First-principles data

At the r²SCAN on HSE06 geometries level, the (V(O)–Nb(Hf)) defect complex in monoclinic HfO2 (P2_1/c) (charge 0, spin 1/2, on the O site with 4 Hf at a mean 2.20 Å, about C1 symmetry, nucleus: Hf with 6 O at 2.03 to 2.24 Å, 3.41 Å from the atom with the most spin) (remark: hardly checked against measurements for such a metal; the isotropic part lacks core polarization) shows an isotropic hyperfine coupling constant of ¹⁷⁷Hf of -9.60 MHz and a ¹⁷⁷Hf dipolar HFC A_dip (A∥ = A_iso + 2A_dip) of 0.92 MHz.
According to r²SCAN+rVV10, zinc blende Zn0.67Mg0.33O with In on 4.17% of the cation sites and compensating vacancies on 2.08% of the cation sites (stress-free, one quasi-random Zn29Mg16In2O48 cell) (remark: not checked against measurements) has an energy difference from the wurtzite phase, E − E_wurtzite of 41.3 meV per formula unit.
At the r²SCAN with a full core hole level, the O atom (of those within 4 Å) whose 1s level changes most at an O vacancy (charge 0) in amorphous mixed oxide of indium, gallium and zinc in the atomic proportions 1:3:6 (remark: such values missed their lab check; a learned potential made the glass; some sites may ionize in a larger cell; some sites include a lasting rearrangement of the glass) shows a 1σ dispersion of the change in X-ray absorption centroid position at the oxygen K edge over 33 sites of 0.14 eV, a shift in the centre of gravity of the O K-edge absorption with respect to the same atom in the absence of the defect, mean across the 3 sites with 1 Ga and 2 Zn bonded neighbours of -0.08 eV, a shift in the centre of gravity of the O K-edge absorption with respect to the same atom in the absence of the defect, mean across the 9 sites with 1 Ga and 3 Zn bonded neighbours of -0.01 eV, a shift of the O K-edge absorption centroid relative to the same atom without the defect, mean over the 5 sites bonded to 1 In, 1 Ga and 2 Zn of -0.15 eV and a shift in the centre of gravity of the O K-edge absorption with respect to the same atom in the absence of the defect, mean across the 3 sites with 1 In and 3 Zn bonded neighbours of -0.08 eV.
According to RPBE//rev-vdW-DF2, the reaction CoCp(CO)2* → Co(cyclo[CCHCHCHCH])(CO)2* + H* on Co/Si-terminated CoSi(100) precovered with 15.4 H per nm² (surface cell area 1.56 nm²) (remark: the barrier may be too high, as the path starts above the reactants' lowest state) has a transition-state energy referenced to the vapor-phase reactant of 1.13 eV and a difference in gas-referenced transition-state energy between the covered and clean surfaces (covered − clean) of 1.58 eV.
According to HSE06, a vacant O site with H and F introduced, near the interface of amorphous HfO2 on amorphous InGaZnO4 (in the amorphous HfO2, 0.0 Å away from interface 1) (remark: one site in one model) has a net spin magnetic moment in charge state 0 of 0.00 Bohr magnetons.
At the rev-vdW-DF2 with HSE06 band edges level, the point defect W(i) in rhombohedral AlLaO3 (R-3c) (μ_i = μ_i(pure element) for every species) (remark: a lower state may be missing; an unsure finite-size correction; the guest may have taken a host atom's site; not checked against measurements) shows a formation energy with the Fermi level at midgap of 9.27 eV and a thermodynamically stable charge state at E_F = E_VBM + E_g/2 of 5 e.
According to RPBE on r²SCAN geometries, the point defect Os(i) in CW2 (P-31m) (remark: not checked against measurements) has an E_sol(Os) vs. bulk Os of 6.01 eV.
According to B2GP-PLYP-D3(BJ)//ωB97X-D3(BJ), the gas-phase dissociative electron attachment e⁻ + Mo(CO)5(NMe3) → Mo(CO)4(NMe3)⁻ + CO (remark: not checked against measurements) has an E_th (thermochemical, 0 K) of 0.47 eV.
At the RPBE//rev-vdW-DF2 level, the reaction Ir(EtCp)* → Ir* + (EtCp)* on Ir(100) (remark: this method puts whole depositions too far uphill) shows a reaction energy with each species adsorbed separately of 0.51 eV.
At the DLPNO-CCSD(T)/CBS//B3LYP-D4 plus ωB97M-V/SMD solvation level, the aqueous cleavage of the Si-C bond of SiF3-CH2F (a cluster model of a low-k film, as made or after a plasma) by HF2⁻ (3 further explicit waters, etchant at 1 mol/L, associative path) (remark: this method missed its lab check) shows an activation free energy at 25 °C (largest rise from the reactants or any earlier minimum) of 105.1 kJ/mol and a log10 k (Eyring, per bond, k in s⁻¹, 25 °C, 1 M etchant) of -5.6.
At the r2SCAN level, a Zn atom (bonded to 4 O; 3.88 Å from the defect) at interstitial H (charge -1; as H on metal; nearest metals In at 1.8 Å, Zn at 1.9 Å, Zn at 2.1 Å, In at 2.9 Å and In at 2.9 Å) in a-InZnO (In:Zn = 1:2) (remark: not checked against measurements; a learned potential made the glass; usually not the lowest form at this charge; without the cell's charged background, about 0.2 eV higher per unit of positive charge; with the core hole its sign may differ) shows an initial-state zinc 1s core-electron binding energy minus its mean value in the film without defects of 0.00 eV and an initial-state contribution to the Zn 1s binding energy shift, referenced to the same atom with no defect present of -0.14 eV.
At the PBEsol level, Ag interstitial migration in anatase (O2Ti) (path: the lowest for long-range travel, charge +1) (remark: not checked against measurements) shows a migration energy barrier of 0.84 eV, a ΔV_m (> 0 if the migration barrier rises under compression) of 5.3 Å^3, a rate of change of the diffusion barrier with equibiaxial tensile strain in the (001) plane of 18 meV/%, a smallest signed change in migration barrier per unit tensile strain over all orientations, uniaxial stress along [100] of -97 meV/% and an upper limit over orientations of the slope of hopping barrier versus tensile strain, uniaxial loading along [100] of 113 meV/%.
According to r²SCAN+rVV10, rock-salt ZnO with 4.17% Sn substitution and 4.17% compensating cation vacancies (both per cation site) (fully relaxed Zn44Sn2O48 supercell, one special quasi-random structure) has an effective coordination of Zn atoms of 5.9, a mean interatomic distance from Zn to its bonded neighbors of 2.124 angstrom, an effective coordination of Sn atoms of 6.0, a mean interatomic distance from Sn to its bonded neighbors of 2.065 angstrom, an effective coordination of O atoms of 5.7 and a mean interatomic distance from O to its bonded neighbors of 2.122 angstrom.
At the HSE06 level, the (F(i)–P(N)) defect complex in GaN (net magnetization 0 μB (q = +1), 1 μB (q = 0)) (remark: one charge is never the lowest (negative U); one vibration describes it poorly; such barriers missed their lab check, and real ones can be far lower) shows a height of the crossing point above the initial-state minimum in the configuration coordinate diagram, electron capture at q = +1 of 0.11 eV and a hole capture barrier E_b (classical, CCD, initial charge state q = 0) of 0.02 eV.
According to TASK, oxygen interstitial close to the amorphous HfO2/amorphous InGaZn4O7 interface (0.5 Å into the amorphous InGaZn4O7 from interface 1, bonded to 1 Ga + 1 In + 2 Zn at charge 0, bonded to 1 Ga + 1 In + 2 Zn at charge -2) (remark: one site in one model; a metastable level in HSE06; the glass itself may hold the carrier; includes a wider rearrangement of the stack; the defect moves or rebonds away from this site; the same calculation in HSE06 missed its lab check) has a trap energy E_T − E_V for the 0/-1 transition, with respect to the a-InGaZn4O7 valence band of 0.93 eV and a trap energy E_T − E_V for the -1/-2 transition, with respect to the a-InGaZn4O7 valence band of 0.80 eV.
At the r²SCAN+rVV10 level, Ag/Cu(110) (single adatom, 1.5% biaxial compression) shows a d_min(adatom–Cu) at the saddle point of the lowest-energy hopping path of 2.45 angstrom, a z_TS − z_top(clean) for the lowest-barrier hop of 1.42 angstrom, a Bader charge at the transition state for the most favourable hop of -0.02 e and a Hirshfeld spin moment (absolute value) of the diffusing adatom at the top of the lowest hopping barrier of 0.00 Bohr magnetons.
According to DD-PBE0 on HSE06 geometries, the point defect Be(In) in bixbyite In2O3 (Ia-3) (charge 0, spin 1/2, on the In site with 6 O at a mean 2.19 Å, about C1 symmetry, nucleus: In with 6 O at 2.11 to 2.25 Å, 2.25 Å from the atom with the most spin) (remark: a lower, rearranged state exists) has a quadrupolar coupling constant C_Q of ¹¹⁵In of 161 MHz and a spin density integrated over the atom's Voronoi cell of -0.005 electrons.
According to HSE06 on r²SCAN+rVV10 geometries, antipolar orthorhombic (Pbca) ZrO2 with Er on 6.25% of the cation sites and compensating vacancies on 1.56% of the O sites (clamped to the polar phase's (001) plane at +2% biaxial strain, in its own lowest orientation, one quasi-random Zr30Er2O63 cell) (remark: not checked against measurements; 4f levels left out) has a theoretical band gap E_g (counting any defect levels) of 4.96 eV.
At the RPBE//r²SCAN+rVV10 level, the reaction 1/2 F2(g) → F(surface) on F adsorbed on clean cubic TaN(100), coverage 5.2 nm⁻² (0.77 nm² surface cell) (remark: not checked against measurements; r2SCAN+rVV10's magnetism here may be an artefact; the starting surface has a lower form) shows an avg. reaction energy, zero to current coverage of -4.26 eV and an incremental reaction energy, averaged from 2.6 per nm² up to this coverage of -4.19 eV.
At the r²SCAN+rVV10 level, one Ne atom in amorphous Y2Si2O7 (at one cell's lowest site, centred 2.56 Å from the nearest atom of the undisturbed glass, closest contact Ne to O 2.60 Å, at rest) (remark: a learned potential made the glass) shows a q_Bader(Ne) of -0.03 e, a maximum displacement d_max of any glass atom of 0.09 angstrom and an energy cost of deforming the glass of 0.02 eV.
According to DD-r²SCAN, the (La(Al)–C(O)) defect complex in α-Al2O3 (energetically preferred configuration in each charge state) (remark: not checked against measurements) has a relaxation volume ΔV_rel of the 0 charge state of 22.1 Å^3, a rate of change of formation energy with (001) in-plane biaxial tensile strain at charge 0 of -641 meV/%, a strain derivative of the defect formation energy for uniaxial stress along [100] (tensile strain positive), charge state 0, minimum over defect orientations of -340 meV/% and a highest slope of formation energy vs. tensile strain among defect orientations, uniaxial stress along [100], charge 0 of -120 meV/%.
According to LDA on r²SCAN+rVV10 geometries, a free-standing (111) slab of polar orthorhombic (Pca21) HfO2 with 6 cation layers (polarization along c, 1 OH⁻ added on the face P points toward and 1 H⁺ on the face it points away from, 2 La replacing Hf with 1 O vacancy per 45 Å² cell, dopants in the first cation layer of the face P points away from) (remark: not checked against measurements; includes a lasting rearrangement of the host; sensitive to the arrangement of H) has a change in the vacuum level difference across the slab relative to the undoped slab (positively polarised face minus negatively polarised face) of 0.67 eV.
At the harmonic transition-state theory on r²SCAN+rVV10//rev-vdW-DF2 level, CH3CH2I* dissociation to CH2CH2I* + H* on Cl/Mo(110) with 8.9 Cl atoms/nm² (surface cell area 1.12 nm²) (remark: the same calculation in rev-vdW-DF2 missed its lab check on clean surfaces' barriers; the layer rearranges into a higher form than its reference, and a lower one may exist; the barrier may be too high, as the path starts above the reactants' lowest state) shows a lg(k_rev/s⁻¹) at 300 °C, site-normalised, unit coverages of 8.5.
According to PBEsol, Pr-substituted polar orthorhombic Hf0.5Zr0.5O2 with Pr on 6.25% of cation sites and 1.56% of the O sites vacant to compensate it (no applied stress, one quasirandom Hf15Zr15Pr2O63 supercell, single-domain homogeneous reversal, Pbcm-mediated, O crossing from one side of the cation planes to the other) (remark: not checked against measurements) has an energy barrier for polarization reversal of 138.3 meV per formula unit, a ΔE(reversed − initial), same dopant site occupancy of 4.7 meV per formula unit and a P_s along c (ΔP/2) of 65.7 μC cm⁻².